Task: estimate the r2SCAN meta-GGA result for tetragonal Si3B2C4S (I-4m2).
Answer: computed E_g 1.4 eV